- trigonal hafnium tungstate in P3̄m1: HSE06+BSE electron–hole binding energy of the lowest direct excitonic state 1.368 eV, spectral position of the lowest-energy bright exciton 4.068 eV, RI at 589 nm (incl. excitons) 1.984
- tetragonal AlB₂N₃ in I4̄m2: HSE06+BSE electron–hole binding energy of the lowest direct excitonic state 0.316 eV, RI at 589 nm (incl. excitons) 2.174
- cubic BaZrO3 in Pm-3m: G0W0+BSE electron–hole binding energy of the lowest direct excitonic state 0.507 eV, RI at 589 nm (incl. excitons) 2.111
- orthorhombic KGa₂F₇ in Cmmm, on the lattice of KSc2F7: HSE06+BSE electron–hole binding energy of the lowest direct excitonic state 1.070 eV, RI at 589 nm (incl. excitons) 1.613
- La2LuAlO6 in R-3: HSE06+BSE (remark: doubtful) electron–hole binding energy of the lowest direct excitonic state 0.566 eV, spectral position of the lowest-energy bright exciton 5.601 eV, RI at 589 nm (incl. excitons) 2.128
- bromellite (beryllium monoxide), +3.6% uniaxial strain along [1-100], other dimensions held: HSE06+BSE electron–hole binding energy of the lowest direct excitonic state 0.637 eV, spectral position of the lowest-energy bright exciton 8.449 eV, RI at 589 nm (incl. excitons) 1.796 [observed: unstrained BeO (hexagonal, P63mc): refractive index = 1.72 (at 589 nm); unstrained BeO (wurtzite, P63mc): exciton binding energy = 175 meV]
- monoclinic ScSbF₆ in C2/m: HSE06+BSE electron–hole binding energy of the lowest direct excitonic state 0.975 eV, spectral position of the lowest-energy bright exciton 4.779 eV, RI at 589 nm (incl. excitons) 1.737
- orthorhombic anhydrous magnesium sulfate in Cmcm: HSE06+BSE electron–hole binding energy of the lowest direct excitonic state 1.222 eV, RI at 589 nm (incl. excitons) 1.661 [observed: refractive index = 1.56 (orthorhombic, at 589 nm, single value)]
- CsRbNa2Ti2O6 in Amm2: HSE06+BSE electron–hole binding energy of the lowest direct excitonic state 1.502 eV, spectral position of the lowest-energy bright exciton 3.850 eV, RI at 589 nm (incl. excitons) 1.956
- rhombohedral LaAlF₆ in R3̄: HSE06+BSE (remark: doubtful) electron–hole binding energy of the lowest direct excitonic state 3.103 eV, spectral position of the lowest-energy bright exciton 6.535 eV, RI at 589 nm (incl. excitons) 1.406
- monoclinic strontium tellurate in P2/c: HSE06+BSE electron–hole binding energy of the lowest direct excitonic state 1.008 eV
- rhombohedral CaLa₂TiO₆ in R3̄: HSE06+BSE (remark: doubtful) electron–hole binding energy of the lowest direct excitonic state 0.926 eV, spectral position of the lowest-energy bright exciton 4.148 eV, RI at 589 nm (incl. excitons) 2.184
- zinc-blende beryllium monosulfide in F4̄3m: G0W0+BSE electron–hole binding energy of the lowest direct excitonic state 0.377 eV, spectral position of the lowest-energy bright exciton 6.608 eV, RI at 589 nm (incl. excitons) 2.460
- NaAgF6 in R-3, +2% uniaxial strain along [1-100], other dimensions held: G0W0+BSE electron–hole binding energy of the lowest direct excitonic state 3.880 eV
- α-cristobalite germanium(IV) oxide, +1% biaxial strain in the (110) plane: HSE06+BSE electron–hole binding energy of the lowest direct excitonic state 0.900 eV, RI at 589 nm (incl. excitons) 1.768 [observed: unstrained GeO2 (quartz, P3121): refractive index = 1.735]
- monoclinic cesium bisulfide in P2₁/m: HSE06+BSE electron–hole binding energy of the lowest direct excitonic state 1.271 eV, spectral position of the lowest-energy bright exciton 3.001 eV, RI at 589 nm (incl. excitons) 1.899
- cubic gallium orthoniobate in F4̄3m, +1.5% uniaxial strain along [110]: HSE06+BSE electron–hole binding energy of the lowest direct excitonic state 2.567 eV, spectral position of the lowest-energy bright exciton 4.263 eV, RI at 589 nm (incl. excitons) 1.677
- trigonal AgC2N3 in P3121: HSE06+BSE electron–hole binding energy of the lowest direct excitonic state 0.679 eV, spectral position of the lowest-energy bright exciton 3.892 eV, RI at 589 nm (incl. excitons) 2.105
- rhombohedral phosphorus(III) oxide in R3m: HSE06+BSE electron–hole binding energy of the lowest direct excitonic state 1.594 eV, spectral position of the lowest-energy bright exciton 4.066 eV, RI at 589 nm (incl. excitons) 1.834
- monoclinic SnHfSi₂O₈ in P2/m: HSE06+BSE electron–hole binding energy of the lowest direct excitonic state 0.534 eV, RI at 589 nm (incl. excitons) 1.950
- Be3N2 in P63/mmc, +2.4% biaxial strain in the (0001) plane, other dimensions held: HSE06+BSE electron–hole binding energy of the lowest direct excitonic state 0.320 eV, spectral position of the lowest-energy bright exciton 5.576 eV, RI at 589 nm (incl. excitons) 2.236
- rhombohedral cesium strontium trifluoride in R3̄c: G0W0+BSE electron–hole binding energy of the lowest direct excitonic state 1.439 eV, RI at 589 nm (incl. excitons) 1.538
- coesite (silicon(IV) oxide) in C2/c, -0.5% biaxial strain in the (010) plane: HSE06+BSE electron–hole binding energy of the lowest direct excitonic state 1.018 eV, RI at 589 nm (incl. excitons) 1.648 [observed: unstrained SiO2 (coesite, C2/c): refractive index = 1.59 (at 589 nm, single listed index); unstrained SiO2 (α-quartz, P3121): exciton binding energy = 0.6 eV (single crystal, approximate, absorption edge minus first exciton peak)]
- orthorhombic RbO₂Cl in Cmcm: HSE06+BSE electron–hole binding energy of the lowest direct excitonic state 3.398 eV, spectral position of the lowest-energy bright exciton 3.870 eV